Simulation summary

## orthorhombic thulium gallium oxide (Tm₃GaO₆) (Cmc2₁, orthorhombic), Ruᵢ
the study of a defect (r2SCAN, against HSE06's band edges) results
mid-gap defect formation energy in the most favourable chemical-potential limit: 4.99 eV
interstitial incorporation energy of ruthenium from its elemental phase, with the Fermi level at the centre of the band gap: 4.99 eV

## monoclinic zinc indium tin nitride (Zn₅In₂Sn₅N₁₂) (Cm, monoclinic), O_{N}
the study of a defect (r2SCAN+rVV10, against HSE06's band edges) results
mid-gap defect formation energy in the most favourable chemical-potential limit: -1.54 eV

## In2SeS2 (Fddd), Cl on S's site
the study of a defect (r2SCAN, against HSE06's band edges) results
mid-gap defect formation energy in the most favourable chemical-potential limit: -0.28 eV

## tetragonal KAl₂PSe₂ (P4̄m2, tetragonal), As_{Se}
the study of a defect (r2SCAN, against HSE06's band edges) results
mid-gap defect formation energy in the most favourable chemical-potential limit: 0.61 eV
acceptor PL peak energy: 1.20 eV
classical energy barrier to non-radiative capture at the defect: 0.85 eV

## Be2TeSe (I-42d), As on Se's site
the study of a defect (r2SCAN, against HSE06's band edges) results
mid-gap defect formation energy in the most favourable chemical-potential limit: 0.09 eV

## orthorhombic magnesium scandium oxide (Mg₂Sc₂O₅) (Pbam, orthorhombic), Hᵢ
the study of a defect (r2SCAN, against HSE06's band edges, with one trapped carrier's self-interaction removed) results
mid-gap defect formation energy in the most favourable chemical-potential limit: -0.10 eV

## Cu2HgIn2S5 (Cm), interstitial H
the study of a defect (r2SCAN, against HSE06's band edges) results
mid-gap defect formation energy in the most favourable chemical-potential limit: 1.07 eV

## hexagonal cadmium beryllium telluride (Cd₃BeTe₄) (P6₃mc, hexagonal), Hᵢ
the study of a defect (r2SCAN+rVV10, against HSE06's band edges) results
mid-gap defect formation energy in the most favourable chemical-potential limit: 1.79 eV

## Zn3BeAlAsS4 (P21), P on S's site
the study of a defect (r2SCAN, against HSE06's band edges, with one trapped carrier's self-interaction removed) results
mid-gap defect formation energy in the most favourable chemical-potential limit: 0.39 eV

## AgBS2 (I-42d), Be on B's site
the study of a defect (r2SCAN+rVV10, against HSE06's band edges) results
mid-gap defect formation energy in the most favourable chemical-potential limit: -0.27 eV

## trigonal magnesium aluminum sulfide (Mg₂Al₂S₅) (P3̄m1, trigonal), Fe_{Al}
the study of a defect (r2SCAN+rVV10, against HSE06's band edges) results
mid-gap defect formation energy in the most favourable chemical-potential limit: -0.05 eV

## cubic sodium lithium antimonide (Na₂LiSb) (F4̄3m, cubic), Hᵢ
the study of a defect (r2SCAN+rVV10, against HSE06's band edges, with one trapped carrier's self-interaction removed) results
mid-gap defect formation energy in the most favourable chemical-potential limit: 1.61 eV

## Be4SeS3 (P-43m), P on S's site
the study of a defect (r2SCAN+rVV10, against HSE06's band edges, with one trapped carrier's self-interaction removed) results
mid-gap defect formation energy in the most favourable chemical-potential limit: 0.94 eV

## ThPI (R-3m), Te on I's site
the study of a defect (r2SCAN+rVV10, against HSE06's band edges) results
mid-gap defect formation energy in the most favourable chemical-potential limit: 0.36 eV

## beta-silicon carbide, N_{C}
the study of a defect (r2SCAN+rVV10, against HSE06's band edges) results
mid-gap defect formation energy in the most favourable chemical-potential limit: -0.26 eV

## orthorhombic intermetallic OsGa₂ (Fddd, orthorhombic), Hᵢ
the study of a defect (r2SCAN+rVV10, against HSE06's band edges) results
mid-gap defect formation energy in the most favourable chemical-potential limit: 1.99 eV

## InAlSi2Se4S2 (C2), interstitial H
the study of a defect (r2SCAN+rVV10, against HSE06's band edges) results
mid-gap defect formation energy in the most favourable chemical-potential limit: 1.34 eV

## orthorhombic Ac₂MgGeO₆ (Cmc2₁, orthorhombic), Ruᵢ
the study of a defect (r2SCAN, against HSE06's band edges) results
mid-gap defect formation energy in the most favourable chemical-potential limit: 3.13 eV
interstitial incorporation energy of ruthenium from its elemental phase, with the Fermi level at the centre of the band gap: 3.13 eV

## rhombohedral ordered Ba₀.₂Ca₀.₈Te (R3̄m, rhombohedral), V_{Te}
the study of a defect (r2SCAN+rVV10, against HSE06's band edges) results
mid-gap defect formation energy in the most favourable chemical-potential limit: -0.11 eV

## orthorhombic CuHgBe₂InTe₅ (C222₁, orthorhombic), Hᵢ
the study of a defect (r2SCAN, against HSE06's band edges) results
mid-gap defect formation energy in the most favourable chemical-potential limit: 1.46 eV

## tetragonal strontium aluminum sulfide (Sr₂Al₂S₅) (P4₁2₁2, tetragonal), Fe_{Al}
the study of a defect (r2SCAN, against HSE06's band edges) results
mid-gap defect formation energy in the most favourable chemical-potential limit: 0.18 eV

## monoclinic Y₂MgGeO₆ (P2₁/c, monoclinic), Auᵢ
the study of a defect (r2SCAN, against HSE06's band edges) results
mid-gap defect formation energy in the most favourable chemical-potential limit: 7.67 eV
interstitial incorporation energy of gold from its elemental phase, with the Fermi level at the centre of the band gap: 7.67 eV

## MgAl2O4 spinel (Fd-3m), interstitial Na
the study of a defect (r2SCAN, against HSE06's band edges) results
mid-gap defect formation energy in the most favourable chemical-potential limit: 2.21 eV
interstitial incorporation energy of sodium from its elemental phase, with the Fermi level at the centre of the band gap: 2.18 eV

## rhombohedral lanthanum yttrium selenide (La₃YSe₆) (R3̄, rhombohedral), Ca_{La}
the study of a defect (r2SCAN, against HSE06's band edges) results
mid-gap defect formation energy in the most favourable chemical-potential limit: 0.19 eV

## orthorhombic mercury thallium iodide (Hg₂TlI) (Cmcm, orthorhombic), Hᵢ
the study of a defect (r2SCAN+rVV10, against HSE06's band edges) results
mid-gap defect formation energy in the most favourable chemical-potential limit: 1.91 eV

## tetragonal beryllium indium sulfide (BeIn₂S₄) (I4̄, tetragonal), Cd_{In}
the study of a defect (r2SCAN+rVV10, against HSE06's band edges, with one trapped carrier's self-interaction removed) results
mid-gap defect formation energy in the most favourable chemical-potential limit: 0.74 eV

## orthorhombic rubidium selenide (Pnma, orthorhombic), As_{Se}
the study of a defect (r2SCAN, against HSE06's band edges) results
mid-gap defect formation energy in the most favourable chemical-potential limit: 0.64 eV
acceptor PL peak energy: 1.37 eV
classical energy barrier to non-radiative capture at the defect: 0.99 eV

## CaPbAlTaO6 (R3), N on O's site
the study of a defect (r2SCAN, against HSE06's band edges, with one trapped carrier's self-interaction removed) results
mid-gap defect formation energy in the most favourable chemical-potential limit: 2.50 eV

## rhombohedral ScZnPO (R3̄m, rhombohedral), Hᵢ
the study of a defect (r2SCAN, against HSE06's band edges) results
mid-gap defect formation energy in the most favourable chemical-potential limit: 0.87 eV
formation energy of interstitial H⁺ with the Fermi level at the valence band maximum: 1.69 eV

## trigonal Al₇Si₁₆BC₁₆N₈ (P3m1, trigonal), Sc_{Si}
the study of a defect (r2SCAN, against HSE06's band edges) results
mid-gap defect formation energy in the most favourable chemical-potential limit: 3.05 eV

## cubic MoSeCl (F4̄3m, cubic), Hᵢ
the study of a defect (r2SCAN+rVV10, against HSE06's band edges) results
mid-gap defect formation energy in the most favourable chemical-potential limit: 2.12 eV

## tetragonal LiCuZnSiS₄ (I4̄, tetragonal), Ni_{Cu}
the study of a defect (r2SCAN, against HSE06's band edges) results
mid-gap defect formation energy in the most favourable chemical-potential limit: 0.49 eV